{"compound": "monoclinic aluminum orthoniobate", "system": "(100) surface plane, slab thickness = 17.5 Å", "method": "DFT-PBE", "electron affinity [eV]": 4.4}
{"compound": "As2Se3", "space_group": "C2/m", "system": "sheet, 2 layers", "method": "SCAN", "electron affinity [eV]": 4.5}
{"compound": "silicon(IV) oxide (SiO2)", "system": "film, in (001) orientation,, thickness ~9 Å, Se replacing the outermost O atoms", "method": "HSEsol", "electron affinity [eV]": 3.7}
{"compound": "Ga4AlAs5", "space_group": "Cm", "system": "(11-20) surface, 8.1 Å film", "method": "HSE06@PBE", "electron affinity [eV]": 3.7}
{"compound": "B4 magnesium selenide", "system": "(10-10) surface plane, slab thickness = 14.6 Å", "method": "HSE06@PBE", "electron affinity [eV]": 3.3}
{"compound": "aluminium nitride (AlN)", "space_group": "F-43m", "system": "(110) surface plane, slab thickness = 12.4 Å", "method": "r2SCAN+D3(BJ)", "electron affinity [eV]": 2.6, "lab value": "AlN (wurtzite, P63mc): electron affinity = 1.9 eV (298 K)"}
{"compound": "Al4PAs3", "space_group": "Cm", "system": "(010) surface, 9.9 Å film", "method": "DFT-r2SCAN", "electron affinity [eV]": 3.7}
{"compound": "Ca2BaS3", "space_group": "P-3m1", "system": "(11-20) surface plane, slab thickness = 4.1 Å", "method": "PBE+D4", "electron affinity [eV]": 1.8}
{"compound": "SnTiS4", "system": "nanosheet", "method": "revPBE", "electron affinity [eV]": 6.2}
{"compound": "CuPt-ordered In0.5Ga0.5P", "space_group": "R3m", "system": "(11-20) surface plane, slab thickness = 4.0 Å", "method": "DFT-PBEsol", "electron affinity [eV]": 3.7}
{"compound": "ZnSnS2", "system": "nanosheet", "method": "PBE+D3(BJ)", "remark": "doubtful", "electron affinity [eV]": 4.2}
{"compound": "ordered InTe0.5Se0.5", "system": "P substitutional on Te in a sheet, 25% P substitution", "method": "HSEsol", "remark": "doubtful", "electron affinity [eV]": 5.3}
{"compound": "ZrSSe", "space_group": "P3m1", "system": "nanosheet, 2-layer-thick film", "method": "HSE06@PBE", "remark": "doubtful", "electron affinity [eV]": 4.8}
{"compound": "PbS", "system": "sheet", "method": "HSE06@PBE", "electron affinity [eV]": 2.8}
{"compound": "SiS2", "space_group": "P42/nmc", "system": "sheet, 1 layer", "method": "r2SCAN+D3(BJ)", "electron affinity [eV]": 3.7}
{"compound": "AlGaAsSb", "space_group": "R3m", "system": "(11-20) surface plane, slab thickness = 6.3 Å", "method": "DFT-PBEsol", "electron affinity [eV]": 4.8}
{"compound": "GaNaTe2", "space_group": "I4/mcm", "system": "(101) surface plane, slab thickness = 10.4 Å", "method": "DFT-r2SCAN", "electron affinity [eV]": 4.0}
{"compound": "ordered Sn0.5Ge0.5Se", "space_group": "Pmc2_1", "system": "nanosheet, 1 monolayer", "method": "DFT (LDA)", "remark": "doubtful", "electron affinity [eV]": 3.8}
{"compound": "ordered In0.5Ga0.5Se", "system": "Zn substitutional on In in a sheet, on 1 of 9 sublattice sites", "method": "DFT-HSE06", "remark": "doubtful", "electron affinity [eV]": 5.7}
{"compound": "Cu2RbCsO4", "space_group": "Amm2", "system": "(010) surface plane, slab thickness = 10.2 Å", "method": "rSCAN", "electron affinity [eV]": 2.9}
{"compound": "SiGe5P6", "system": "nanosheet", "method": "DFT-r2SCAN", "remark": "doubtful: the result may have an error that comes from the set-up or the analysis", "electron affinity [eV]": 4.1}
{"compound": "MgHgZnTe3", "space_group": "P3m1", "system": "(11-20) surface, 6.7 Å film", "method": "DFT-r2SCAN", "electron affinity [eV]": 3.6}
{"compound": "Ge2CO2", "space_group": "I-4m2", "system": "sheet, 1 layer", "method": "DFT (LDA)", "electron affinity [eV]": 6.3}
{"compound": "ordered ZnS0.5Se0.5", "space_group": "R3m", "system": "(11-20) surface plane, slab thickness = 5.8 Å", "method": "DFT-PBEsol", "electron affinity [eV]": 3.7}
{"compound": "α-cristobalite germanium(IV) oxide", "system": "(001) surface plane, slab thickness = 5.5 Å", "method": "DFT (LDA)", "electron affinity [eV]": 5.8}
{"compound": "rock salt silver monochloride", "space_group": "Fm-3m", "system": "(110) surface plane, slab thickness = 11.9 Å", "method": "DFT-HSE06", "electron affinity [eV]": 4.2, "lab value": "AgCl (Fm-3m): electron affinity = 3 eV"}
{"compound": "rhombohedral moly disulfide", "system": "nanosheet, 2-layer-thick film", "method": "LAK", "remark": "doubtful", "electron affinity [eV]": 4.4, "lab value": "MoS2 (P63/mmc): electron affinity = 4 eV"}
{"compound": "Ba2PCl", "space_group": "R-3m", "system": "(11-20) surface plane, slab thickness = 4.6 Å", "method": "DFT-r2SCAN", "electron affinity [eV]": 1.4}
{"compound": "Mo2S3Se", "space_group": "P21/m", "system": "sheet, 2 layers", "method": "rev-vdW-DF2", "electron affinity [eV]": 4.2}
{"compound": "ZrSiC2", "space_group": "R3m", "system": "(11-20) surface plane, slab thickness = 9.9 Å", "method": "DFT-PBEsol", "electron affinity [eV]": 2.9}
{"compound": "wurtzite gallium monoarsenide", "system": "(11-20) surface plane, slab thickness = 10.0 Å", "method": "PW91", "electron affinity [eV]": 4.1, "lab value": "GaAs (F-43m): electron affinity = 4.07 eV (p-type)"}
{"compound": "Ge5Si", "space_group": "Imm2", "system": "(100) surface plane, 4.0 Å film with H-terminated surfaces", "method": "DFT-PBEsol", "electron affinity [eV]": 3.0}